Formula  Symmetry  Method  Result
iron aluminate (FeAl2O4)  I41/amd, no. 141  r2SCAN+U  Λ50 (r2SCAN+U phonon BTE, 300 K) 54.1 nm; Γ_4ph/Γ_total of heat-carrying phonons at 300 K (r2SCAN+U, BTE) 5.0 %
alpha-copper(II) iodate  -  r2SCAN+U  Λ50 (r2SCAN+U phonon BTE, 300 K) 14.8 nm; Γ_4ph/Γ_total of heat-carrying phonons at 300 K (r2SCAN+U, BTE) 13.5 %
BaMg2V2O8  I41/acd  r2SCAN+U  Λ50 (r2SCAN+U phonon BTE, 300 K) 18.8 nm; Γ_4ph/Γ_total of heat-carrying phonons at 300 K (r2SCAN+U, BTE) 4.9 %
CuMg2V2O8  P21/c  r2SCAN+U  Λ50 (r2SCAN+U phonon BTE, 300 K) 56.2 nm; Γ_4ph/Γ_total of heat-carrying phonons at 300 K (r2SCAN+U, BTE) 7.0 %; r2SCAN+U isotope effect P = κ_pure/κ_nat − 1 on the lattice thermal conductivity at 300 K 0.5 %
LuWO4  P2/c  r2SCAN+U  Λ50 (r2SCAN+U phonon BTE, 300 K) 34.3 nm; Γ_4ph/Γ_total of heat-carrying phonons at 300 K (r2SCAN+U, BTE) 4.5 %; r2SCAN+U isotope effect P = κ_pure/κ_nat − 1 on the lattice thermal conductivity at 300 K 0.14 %
CrVMoO7  P-1  r2SCAN+U  Λ50 (r2SCAN+U phonon BTE, 300 K) 6.0 nm; Γ_4ph/Γ_total of heat-carrying phonons at 300 K (r2SCAN+U, BTE) 28.9 %; fraction of bulk lattice thermal conductivity retained at a grain size of 50 nm (300 K, r2SCAN+U) 79.8 %
RaCuCdF7  P21/c  r2SCAN+U  Λ50 (r2SCAN+U phonon BTE, 300 K) 9.9 nm; Γ_4ph/Γ_total of heat-carrying phonons at 300 K (r2SCAN+U, BTE) 19.6 %
NiGaCrO4  P4122, no. 91  r2SCAN+U  Λ50 (r2SCAN+U phonon BTE, 300 K) 296.9 nm; Γ_4ph/Γ_total of heat-carrying phonons at 300 K (r2SCAN+U, BTE) 2.5 %
perovskite YTiO3  -  r2SCAN+U  Λ50 (r2SCAN+U phonon BTE, 300 K) 30.4 nm; Γ_4ph/Γ_total of heat-carrying phonons at 300 K (r2SCAN+U, BTE) 6.0 %
CaVSi2O6  C2/c, no. 15  r2SCAN+U  Λ50 (r2SCAN+U phonon BTE, 300 K) 24.6 nm; Γ_4ph/Γ_total of heat-carrying phonons at 300 K (r2SCAN+U, BTE) 10.3 %; fraction of bulk lattice thermal conductivity retained at a grain size of 50 nm (300 K, r2SCAN+U) 62.9 %
MgFe(CO3)2  R-3  r2SCAN+U  Λ50 (r2SCAN+U phonon BTE, 300 K) 16.5 nm; Γ_4ph/Γ_total of heat-carrying phonons at 300 K (r2SCAN+U, BTE) 8.2 %
Cu5Cr2O10  P-1, no. 2  r2SCAN+U  Λ50 (r2SCAN+U phonon BTE, 300 K) 29.5 nm; Γ_4ph/Γ_total of heat-carrying phonons at 300 K (r2SCAN+U, BTE) 18.0 %; fraction of bulk lattice thermal conductivity retained at a grain size of 50 nm (300 K, r2SCAN+U) 65.5 %
double perovskite La2NiTiO6  -  r2SCAN+U  Λ50 (r2SCAN+U phonon BTE, 300 K) 74.3 nm; Γ_4ph/Γ_total of heat-carrying phonons at 300 K (r2SCAN+U, BTE) 5.1 %
RbCrUO6  P21/c, no. 14  r2SCAN+U  Λ50 (r2SCAN+U phonon BTE, 300 K) 3.5 nm; Γ_4ph/Γ_total of heat-carrying phonons at 300 K (r2SCAN+U, BTE) 21.3 %; r2SCAN+U isotope effect P = κ_pure/κ_nat − 1 on the lattice thermal conductivity at 300 K 0.3 %
Cu4Mo5O17  P-1, no. 2  r2SCAN+U  Λ50 (r2SCAN+U phonon BTE, 300 K) 25.4 nm; Γ_4ph/Γ_total of heat-carrying phonons at 300 K (r2SCAN+U, BTE) 14.0 %
alpha-Cu3V2O8  P-1  r2SCAN+U  Λ50 (r2SCAN+U phonon BTE, 300 K) 8.9 nm; Γ_4ph/Γ_total of heat-carrying phonons at 300 K (r2SCAN+U, BTE) 21.5 %
Ca3Cu2O5  Immm, no. 71  r2SCAN+U  Λ50 (r2SCAN+U phonon BTE, 300 K) 10.8 nm; Γ_4ph/Γ_total of heat-carrying phonons at 300 K (r2SCAN+U, BTE) 11.4 %
VSiO3  C2/c, no. 15  r2SCAN+U  Λ50 (r2SCAN+U phonon BTE, 300 K) 85.1 nm; Γ_4ph/Γ_total of heat-carrying phonons at 300 K (r2SCAN+U, BTE) 2.9 %
orthorhombic sodium manganese dioxide  -  r2SCAN+U  Λ50 (r2SCAN+U phonon BTE, 300 K) 14.8 nm; Γ_4ph/Γ_total of heat-carrying phonons at 300 K (r2SCAN+U, BTE) 18.0 %
Mg8Mn3O11  R-3m, no. 166  r2SCAN+U  Λ50 (r2SCAN+U phonon BTE, 300 K) 10.4 nm; Γ_4ph/Γ_total of heat-carrying phonons at 300 K (r2SCAN+U, BTE) 9.0 %
SrV2O5  Pmmn, no. 59  r2SCAN+U  Λ50 (r2SCAN+U phonon BTE, 300 K) 29.4 nm; Γ_4ph/Γ_total of heat-carrying phonons at 300 K (r2SCAN+U, BTE) 5.3 %; fraction of bulk lattice thermal conductivity retained at a grain size of 50 nm (300 K, r2SCAN+U) 59.1 %
Lu3CuO6  P-1, no. 2  r2SCAN+U  Λ50 (r2SCAN+U phonon BTE, 300 K) 102.3 nm; average κL at 300 K without isotope scattering (r2SCAN+U, phonon BTE) 7.67 W m⁻¹ K⁻¹; Γ_4ph/Γ_total of heat-carrying phonons at 300 K (r2SCAN+U, BTE) 6.0 %
CrVO3  R3c, no. 161  r2SCAN+U  Λ50 (r2SCAN+U phonon BTE, 300 K) 62.9 nm; Γ_4ph/Γ_total of heat-carrying phonons at 300 K (r2SCAN+U, BTE) 2.0 %; fraction of bulk lattice thermal conductivity retained at a grain size of 50 nm (300 K, r2SCAN+U) 44.8 %
Ni-diopside (CaNiSi2O6)  -  r2SCAN+U  Λ50 (r2SCAN+U phonon BTE, 300 K) 26.5 nm; Γ_4ph/Γ_total of heat-carrying phonons at 300 K (r2SCAN+U, BTE) 7.0 %